Computed values

compound & space group & system & theory & remark & result \\
\hline
(-1 1 0)//(0 0 -1) asymmetric tilt boundary between CsCl-type RuAl grains misoriented by 90.0° about [110] & - & - & r2SCAN + Landauer transport & this method missed its lab check on pure metals' clean boundaries; without spin, though a magnetic state lies lower & RA 1.93 fΩ m²; average electron reflection coefficient, incident from the (-1 1 0) grain 72.8 %; average electron reflection coefficient, incident from the (0 0 -1) grain 70.5 %; Landauer–Büttiker conductance per unit area 0.3721 ×10¹⁵ S/m² \\
adsorbate-free Cu (111) facet & - & Ge atom (in GeH3; bonded to 3 H, and to 3 Cu of the surface) of reacted GeH4 (split into GeH3 (on Cu) and H (on Cu)), coverage 1.14 per nm² & RPBE ΔSCF on r2SCAN+rVV10 geometries & its lab check passed, but had no case like this; a 3p hole stands in for the 3d one; other products may be lower & Ge 3d5/2 binding energy (referenced to the Fermi level, calibrated to one measured line) 29.39 eV \\
loss of one O atom from adsorbed OSiO to the surface, forming SiO* and O*, on Si-terminated WSi2(112) in the tetragonal phase & - & - & r2SCAN+rVV10//rev-vdW-DF2 & not checked against measurements; the surface itself rearranges & reaction energy relative to isolated adsorbed species, without coadsorbate interactions 0.78 eV \\
a-InGaZnO4 obtained at a quenching rate of 3 K ps⁻¹ & - & Zn atom (bonded to 5 O at 1.95 to 2.28 Å), defect-free, quenched sample 8 & LAK on r2SCAN geometries & such values missed their lab check; a learned potential made the glass; the sign means little, as η is near 1 & ⁶⁷Zn quadrupolar coupling constant C_Q -14.4 MHz \\
β-Si3N4(0001) slab carrying 6.0 OH and 6.0 NH surface groups per nm² & - & reaction O-H* + Ru(EtCp)2 → O-Ru(EtCp)* + EtCpH (Ru(EtCp)2 = bis(ethylcyclopentadienyl)ruthenium) at a full inhibitor layer of (dimethylamino)trimethylsilane (bound by SiMe3(NMe2) + H* → SiC3H9* + C2H7N; 2.0 per nm²), less one molecule per cell,, 1.50 nm² cell, gas at 10 Pa & transition-state theory on HSE06-D3(BJ)//r2SCAN+rVV10 & not checked against measurements; from a constrained structure, not a true saddle; the slab has a lower form; with estimated vibrations & Arrhenius activation energy of the reaction from the adsorbed state at 250 °C 1.41 eV; base-10 logarithm of the unimolecular rate constant from the adsorbed state in s⁻¹ at 250 °C -0.4; log10 γ (γ = reaction probability per collision) at 250 °C -16.0 \\
HfVSi & P4/nmm & r2SCAN structure & HSE06 + Boltzmann transport with a constant mean free path & not checked against measurements & three-axis average of the transverse orbital MR at a field-mean free path product of 100 T nm 1.1 %; three-axis average of the transverse orbital MR at a field-mean free path product of 1000 T nm 26 %; orbital Δρ/ρ (B ∥ I, three-axis average, Bℓ = 100 T nm) 0.22 %; orbital Δρ/ρ (B ∥ I, three-axis average, Bℓ = 1000 T nm) 5.3 % \\
bare (110) face of molybdenum & - & reaction RuCp2 → C10H9Ru* + H* (by C-H scission; RuCp2 = bis(cyclopentadienyl)ruthenium), 1.12 nm² cell & r2SCAN+rVV10 & this method missed its lab check on barriers; crowded by its periodic images & apparent barrier (transition state vs. separated reactants) -3.33 eV \\
the reaction Al(CH3)3* → Al(CH3)2* + CH3* on Al-terminated θ-CuAl2(001) precovered with 8.2 Cl per nm² & - & 1.46 nm² cell & harmonic transition-state theory on optB88-vdW//rev-vdW-DF2 & the same calculation in rev-vdW-DF2 missed its lab check on clean surfaces' barriers; the surface itself rearranges; the layer rearranges into a higher form than its reference, and a lower one may exist; may be too fast, as any rise to the separated fragments isn't counted & log10 of the forward rate constant in s⁻¹ at 200 °C 6.3; log10 of the forward rate constant in s⁻¹ at 300 °C 7.6; log10 of the forward rate constant in s⁻¹ at 400 °C 8.5 \\
surface reaction H2_ads → 2 H_ads at the Al/Sc-terminated (111) surface of Al3Sc & - & - & optB88-vdW//rev-vdW-DF2 & not checked against measurements & reaction energy relative to isolated adsorbed species, without coadsorbate interactions -0.60 eV \\
gas-phase reaction e + WO(OH) → W(OH) + O⁺ + 2e & - & - & r2SCAN-D4//ωB97X-D3(BJ) & not checked against measurements; a ground state's spin is unsure & thermodynamic threshold (T = 0 K) 21.84 eV \\
amorphous indium gallium zinc oxide with an atomic ratio of In:Ga:Zn = 10:1:1 & - & O atom (bonded to 4 In; 2.75 Å from the defect) at an O vacancy holding two H (charge +2; as one H on metal and a hydroxyl; the missing O was bonded to 4 In; nearest metals In at 2.1 Å, In at 2.2 Å, In at 2.3 Å, In at 2.3 Å and In at 3.4 Å) & DFT-r2SCAN & such values missed their lab check; a learned potential made the glass & ¹⁷O quadrupolar coupling constant C_Q -1.42 MHz; quadrupolar asymmetry 0.88 \\
gas-phase reaction Zr(GeH3)Cl3 → ZrCl3 + GeH3 & - & - & r2SCAN-D4//PBE0-D3(BJ) & not checked against measurements & reaction enthalpy for bond cleavage at 298 K 219.8 kJ mol⁻¹ \\
vapor-phase BCl3 addition to WOCl4 producing W(BCl2O)Cl5 & - & - & CCSD(T)//ωB97X-D3(BJ) & not checked against measurements; its basis overbinds saddles with such heavy atoms, so the barrier is probably too low & TS enthalpy at 298 K relative to separated reactants (singlet pathway, step 1 of 2) 46.7 kJ mol⁻¹ \\
Mo atom inserted into amorphous HfSiO4 & - & charge +4, Fermi level at mid-gap, mean over cells' lowest sites & r2SCAN+rVV10 on r2SCAN geometries & not checked against measurements; a learned potential made the glass & E_sol (ref. bulk Mo) 3.41 eV; solution energy (atomic Mo reference) -2.58 eV \\
the gas-phase reaction YCp2(NHMe) → YCp2 + NHMe & - & - & r2SCAN-D4//PBE0-D3(BJ) & not checked against measurements & reaction enthalpy for bond cleavage at 298 K 367.7 kJ mol⁻¹ \\
O interstitial in amorphous In-Ga-Zn-O (In:Ga:Zn = 1:3:2) & - & at a site where it rests at charge 0 as a peroxide ion, with O bonded to Zn at 2.06 Å, In at 2.16 Å, Zn at 2.17 Å, and O bonded to Zn at 1.94 Å, Zn at 1.99 Å, Fermi level at the conduction band minimum, against ½O2 & HISS & a learned potential made the glass; not checked against measurements, and a related check on crystals missed; one site in one model & formation energy at charge 0 1.21 eV; formation energy at charge -2 -2.17 eV \\
tetragonal zirconium silicon telluride (ZrSiTe) & P4/nmm & r2SCAN structure & r2SCAN + Boltzmann transport with a constant mean free path & this method missed its lab check; without dispersion, so weakly bound layers or chains may lie too far apart; so anisotropic that a polycrystal's value can lie far from the mean & ordinary R_H at 295 K (H ∥ a, low-field limit, negative if electron-like) -13.8 ×10⁻¹⁰ m³/C; low-field ordinary R_H (295 K, H ∥ c) 1.10 ×10⁻¹⁰ m³/C; ordinary R_H at 295 K (low-field limit, directional average, negative if electron-like) -8.80 ×10⁻¹⁰ m³/C \\
aluminum arsenide (AlAs) & - & O-for-As substitution (O_As), charge -1, O relaxed off the site, no free-carrier scattering, 1e20 defects/cm³, 300 K, relaxation-time approximation & r2SCAN + T-matrix and Boltzmann transport & this method missed its lab check on dopants that give free carriers; the defect's scattering is probably a little low & cut-off frequency below which phonon modes account for 50% of the lattice heat conduction 1.5 THz; cutoff phonon mean free path for 50% accumulation of κ_lat 270 nm \\
antipolar o-Hf0.5Zr0.5O2 (100) film (Pbca, freestanding, 6 cation layers thick) & - & indexed on a 10.0 × 5.2 × 5.1 Å cell, Hf and Zr in alternate planes, with 1 × (O replaced by 2 F) on each face per 27 Å² cell & r2SCAN+rVV10 & not checked against measurements & tensile surface stress along the 5.06 Å in-plane lattice vector (compression negative) -1.26 N/m; tension-positive surface stress at right angles to the cell's 5.06 Å side 0.71 N/m; absolute value of the shear surface stress τ_xy with x parallel to the 5.06 Å lattice vector 0.00 N/m \\
amorphous Ga-Zn oxide (Ga:Zn = 2:1) & - & Ga atom (bonded to 4 O at 1.80 to 1.87 Å) (the higher in coupling of 2 such), defect-free, quenched sample 1 & HSE06 on r2SCAN geometries & such values missed their lab check; a learned potential made the glass & ⁷¹Ga quadrupole coupling constant (C_Q) 16.7 MHz \\
germanium (Ge) & - & S–Sb defect pair (S_Ge–Sb_Ge), at the measured lattice, charge +1, C3v symmetry & DFT-HSE06 & - & average S–Ge bond length (3 bonds of the defect S, 64-site supercell, single k-point) 2.387 angstrom \\
a single Ir adatom at a B step (with a triangular microfacet), with Ge in every second site of its edge, of Ir(111) & - & - & DFT-PBEsol & the adatom is metastable, as it's lower once it enters or rearranges the surface; the added element's arrangement is assumed & step-foot site energy referenced to the terrace -1.167 eV \\
amorphous In-Zn-O with In:Zn = 1:2 & - & H atom (neighbours Zn at 2.16 Å (which has 5 O); nearest O at 2.24 and 2.46 Å) with the most spin in its sphere at interstitial H (charge 0; as H on metal; nearest metals Zn at 2.2 Å, In at 2.5 Å, In at 2.6 Å, In at 2.9 Å and Zn at 3.0 Å) & LAK on r2SCAN geometries & a learned potential made the glass; the structure isn't a minimum in HSE06; this form is never the stable one in HSE06 & isotropic hyperfine coupling a_iso(¹H) 1186 MHz; ¹H A-tensor principal value (smallest by absolute value) 1180 MHz; principal hyperfine parameter A_ii of ¹H (second largest in magnitude) 1187 MHz; ¹H A-tensor principal value (largest by absolute value) 1189 MHz \\
slab model of the orthorhombic Pca21 ZrO2 (101) surface (free-standing, 8 cation layers) & - & polar axis c, at -3% biaxial strain, with 1 × (OH⁻ added on the positive face and H⁺ added on the negative face) per 35 Å² cell & r2SCAN+rVV10 & not checked against measurements & CN_eff (cation layer 1 from the polarization's positive face) 5.2; CN_eff (cation layer 2 from the polarization's positive face) 6.7; CN_eff (cation layer 3 from the polarization's positive face) 6.8; CN_eff (cation layer 4 from the polarization's positive face) 6.7; CN_eff (cation layer 5 from the polarization's positive face) 6.7; CN_eff (cation layer 6 from the polarization's positive face) 6.7 \\